[GGA-PBEsol] Sr2CuO2ClBr (I4mm), (100) surface, 9.8 Å film: work function Φ = 4.3 eV
[r²SCAN] Ta2WMo6, (100) film, about 12 Å thick (on the ordered crystal's own axes), with Co for the outermost Mo: work function Φ = 4.5 eV
[HSE] (100) FeIr2 surface (C2/m), 14.0 Å film (remark: not the ground state; doubtful): work function Φ = 4.8 eV
[r²SCAN] (11-20) FeIr2Pd surface (R-3m), 5.4 Å film: work function Φ = 5.0 eV
[HSE12] (110) MnN surface (I4/m), 5.3 Å film: work function Φ = 5.5 eV
[r²SCAN] ScFe6Ge4 (R-3m), (0001) surface, 19.6 Å film (remark: not the ground state): work function Φ = 5.2 eV
[GGA-PBEsol] GeP, neutral Ge-on-P antisite in a sheet, 48-atom cell (remark: doubtful: a missing or small moment may come from starting with too little spin, or none): work function Φ = 5.6 eV
[GGA-PBEsol] (100) ZrRhCuSi2 surface (I-4m2), 7.5 Å film: work function Φ = 4.5 eV
[GGA-PBEsol] (010) Ag2Pd3Sn surface (C2/m), 6.2 Å film: work function Φ = 4.6 eV
[HSE] (110) MgSc3Pd2 surface (P4/mmm), 4.7 Å film: work function Φ = 3.4 eV
[r²SCAN] (101) Ti3TaMn2 surface (P4/mmm), 11.3 Å film: work function Φ = 3.7 eV
[r²SCAN] (10-11) Co5Ge3 surface (P63/mcm), 3.7 Å film: work function Φ = 4.6 eV
[r²SCAN+D3(BJ)-ATM] (11-20) Ag2Cu4Al surface (R3m), 4.1 Å film: work function Φ = 4.5 eV
[MS-PBEl] (110) SnTe3 surface (P4/mmm), 18.9 Å film (remark: doubtful): work function Φ = 4.3 eV
[HISS] Fe2Pt2Ni5, (100) film, about 12 Å thick (on the ordered crystal's own axes): work function Φ = 4.5 eV
[GAM] (110) TiNbVSn surface (F-43m), 9.1 Å film (remark: doubtful): work function Φ = 4.2 eV
[r²SCAN+D3(BJ)-ATM] (10-10) YZn2Ga surface (P63/mmc), 7.4 Å film: work function Φ = 3.0 eV
[LDA] HfSeTe (C2/m), sheet, 2 layers: work function Φ = 5.1 eV
[HSE12s] (010) Y5HfN6 surface (C2/m), 15.2 Å film: work function Φ = 2.6 eV
[r²SCAN] (010) Fe4Ni5 surface (Immm), 8.8 Å film (remark: doubtful: a label or description may not fit the structure that was computed): work function Φ = 4.1 eV
[GGA-PBEsol] (010) TaCo surface (Cmcm), 4.1 Å film: work function Φ = 3.9 eV
[HSE] RhNiAl2, (110) film, about 12 Å thick: work function Φ = 4.9 eV
[GGA-PBEsol] (101) Ti4PtZn surface (P4/mmm), 8.9 Å film: work function Φ = 3.3 eV
[r²SCAN] (001) Mn4CuS8 surface (F-43m), 13.8 Å film (remark: not the ground state): work function Φ = 5.5 eV
[GGA-PBEsol] MgLa2Ga2, (100) film, about 8 Å thick (on the ordered crystal's own axes): work function Φ = 3.0 eV
[HSE] HfPd2Cu, (100) film, about 8 Å thick ({110} on the underlying tetragonal axes), with Li for the outermost Cu: work function Φ = 3.8 eV
[HSE] (10-10) AuCu2Sn3 surface (P-3m1), 10.9 Å film: work function Φ = 4.4 eV
[r²SCAN] (11-20) Y2BiTe surface (R-3m), 10.9 Å film: work function Φ = 3.2 eV
[GGA-PBEsol] NiAu2 (I4/mmm), (110) surface, 6.0 Å film: work function Φ = 5.4 eV
[r²SCAN] MgYAu4Zn2, (11-20) film, about 9 Å thick, with Cu for the outermost Au: work function Φ = 3.7 eV
[r²SCAN-L] (100) ScMn4P2 surface (P42/mnm), 13.5 Å film (remark: doubtful): work function Φ = 4.7 eV
[GGA-PBEsol] (11-20) CoCuO3 surface (R-3), 7.2 Å film: work function Φ = 6.1 eV